DFT results

With ωB97X-D3(BJ), we obtain for the transition state of the gas-phase ligand exchange Ru(CH3)Cp(CO)2 + GeH4 → RuHCp(CO)2 + GeH3CH3 (singlet path, step 1 of 2) an imaginary frequency ν‡ (absolute value) of 147 cm⁻¹, a r_Ru–Ge (extra reactant–reactant bond) of 2.49 Å, a MBO of the extra Ru–Ge bond between the two reactants of 0.71 and a q_Hirshfeld (first reactant fragment) of -0.01 e.
Calculations on the Sc–Zr complex (ScHf–ZrHf) in baddeleyite-type HfO2 (charge 0, spin 1/2, about C1 symmetry, nucleus: Hf with 7 O at 2.04 to 2.23 Å, 2.23 Å from the atom with the most spin) with DD-PBE0 on HSE06 geometries yield a Voronoi spin population of the atom of -0.011 electrons.
Calculations on the band of the symmetric C-H stretch of CH3 bonded to O (2 modes per cell) at the reacting site after the step O-Hf(OMe)3* → O-HfH(OMe)2* + H2C=O (earlier: Hf(OMe)4 monomer binds at O-H and loses OMe as MeOH) on OH-terminated α-cristobalite SiO2(101) with 4.9 single Si-OH groups per nm² (1.6 nm² cell) with DFT-PBEsol (remark: not checked against measurements; another conformer than in r2SCAN+rVV10; the product may have lower forms; rough, from few k-points) yield an integrated IR absorption intensity per cell, summed over both in-plane polarisations of 64 km/mol.
With HSE06 on r2SCAN geometries, we obtain for an O atom (bonded to 1 In, 1 Ga and 2 Zn; 2.90 Å from the defect) at an O vacancy holding one H (charge -1; as H on metal; the missing O was bonded to 1 In and 2 Zn; nearest metals Zn at 1.8 Å, In at 1.9 Å, Zn at 1.9 Å, In at 3.1 Å and Ga at 3.5 Å) in amorphous In-Ga-Zn oxide (In:Ga:Zn = 3:1:2) (remark: such values missed their lab check; a learned potential made the glass; it may ionize in a larger cell; metals trap two of the electrons, and in HSE06 such forms are almost never as stable as charge +1; the sign means little, as η is near 1) a NQCC C_Q for ¹⁷O of -2.45 MHz.